Computed values

4-layer stack of H-MoTe2 in AbA BcB CaC AbA stacking, stacking listed bottom to top, anions in uppercase, under an out-of-plane electric field D/ε0, positive pointing up, fixed atomic positions, step = top minus bottom vacuum potential, excluding the drop of the applied field itself / r2SCAN+rVV10 (remark: not checked against measurements) / dipole potential step at E_ext = -2 V/nm -5198.7 mV / dipole potential step at E_ext = -1 V/nm -2670.0 mV / dipole potential step at E_ext = -0.4 V/nm -1165.6 mV / dipole potential step at E_ext = 0 V/nm -157.6 mV / dipole potential step at E_ext = 0.4 V/nm 850.4 mV / dipole potential step at E_ext = 1 V/nm 2362.3 mV
periodic bulk crystal of ZrF4 (C2/c), etch reaction ZrF4(s) + CO(g) → ZrF4(CO)(g) / HSE06-D3(BJ)//r2SCAN+rVV10 (remark: only r2SCAN+rVV10 has a lab check's verdict) / overall reaction energy per atom removed 1.99 eV
In_Si–H complex near the Si(001)/SiO2 interface, distance from interface 1 into the Si: 3.6 Å / DFT-r2SCAN (remark: one site in one model; not checked against measurements) / hydrogen binding energy (positive when bound, relative to the free atom) for a charge-conserving reaction at q = 0 2.35 eV / BE relative to gas-phase atomic H (EF − EV = 0 in Si, positive = favorable binding) 2.35 eV / E_bind (isolated H atom reference, EF = EV + Eg/2 of Si, > 0 if bound) 2.10 eV / H binding energy with respect to the isolated atom, Fermi energy at the conduction-band edge of Si (positive if binding is favourable) 1.72 eV
gas-phase reaction MoCl5 + SiF(OSiH3)3 → MoCl4F + SiCl(OSiH3)3, second reactant: a molecular model of a fluoride; surface modeled: silica / transition-state theory with Eckart tunneling on ωB97M-V//ωB97X-D3(BJ) (remark: not checked against measurements) / log10 of the ratio of reaction rate to collision rate at 100 °C in the high-pressure limit -18.0 / log10 of the ratio of reaction rate to collision rate at 200 °C in the high-pressure limit -15.7 / log10 of the ratio of reaction rate to collision rate at 300 °C in the high-pressure limit -14.2 / log10 of the ratio of reaction rate to collision rate at 400 °C in the high-pressure limit -13.1
interstitial H in amorphous InGaZnO4 of low density (4.75 g/cm³), 168-atom sample no. 7, Fermi level at the conduction band minimum, against ½H2 / HSE06 (relaxed in HSE06) (remark: a learned potential made the glass; not checked against measurements; includes a lasting rearrangement of the glass) / ΔEf of OH adjacent to two trapped electrons at its lowest-energy site (q = -1) -0.87 eV
GaMe adsorbed on hydroxylated α-Al2O3(0001), with 15.3 bridging OH per nm², coverage 0.73 per nm², intact / ωB97M-V//r2SCAN+rVV10 (remark: not checked against measurements) / adsorbate binding energy Eb (more negative = stronger binding) -0.80 eV
La on the Hf sublattice paired with a missing O atom at the 180° ferroelectric domain wall on (110) in polar orthorhombic (Pca2₁) HfO2, with the tetragonal pattern reversed and the polar layers in register, charge +1, defect at (0, 0, 0) and (0.25, -0.25, 0.25) of the non-polar parent's cell, 3-fold O site, one defect per 73 Å² of wall, wall moving with oxygen crossing the cation plane / LDA on r2SCAN+rVV10 geometries (remark: not checked against measurements; the wall slides freely from some places; depends on the cell's width; uncorrected for its images' field, which can attract the wall) / overall activation energy for the domain wall to cross the defect, easier direction 1.319 eV / overall energy barrier for the domain wall to pass the defect, harder direction 1.319 eV
diamond-cubic Ge (Fd-3m), vacancy of Ge, net spin 2 μB at charge -2 and 1 μB at charge -3 / DFT-HSE06 (remark: the spin is unsure) / generalised configuration coordinate offset ΔQ between the -2 and -3 charge states 2.17 amu^½ Å / max. atomic displacement, -2/-3 0.09 Å